DFT results

## near-interface Ge vacancy in pseudomorphic Ge on Si(001), 2.2 Å into the Ge from interface 1, at a site bonded to 4 Ge
r2SCAN results
remark: one site in one model; shallow levels aren't counted
stable charge state q for E<sub>F</sub> = E<sub>V</sub> (Ge): -1 e
q(E<sub>F</sub> = E<sub>C</sub>), Ge: -2 e

## V_O + H near the HfO<sub>2</sub>/Ge(001) interface, 0.4 Å into the amorphous HfO2 from interface 1, the upper (001) face of Ge against HfO2
TASK results
remark: one site in one model; shallow levels aren't counted; the passivant doesn't stay bonded at the defect; includes a wider rearrangement of the stack
stable charge state q for E<sub>F</sub> = E<sub>V</sub> (Ge): 3 e
q(E<sub>F</sub> = E<sub>C</sub>), Ge: -1 e

## H interstitial close to the Ge(001)/SiO<sub>2</sub> interface, 4.2 Å into the Ge from interface 2, bonded to 2 Ge at charge +1, bonded to 1 Ge at charge -1
HSE06 results
remark: one site in one model; shallow levels aren't counted; its depth differs with its charge
stable charge state q for E<sub>F</sub> = E<sub>V</sub> (Ge): 1 e
q(E<sub>F</sub> = E<sub>C</sub>), Ge: -1 e

## H-decorated B_Ge near the (001) Ge–GeO<sub>2</sub> interface, 3.6 Å into the Ge from interface 1
HISS results
remark: one site in one model; shallow levels aren't counted
stable charge state q for E<sub>F</sub> = E<sub>V</sub> (Ge): 0.00 e
q(E<sub>F</sub> = E<sub>C</sub>), Ge: -1 e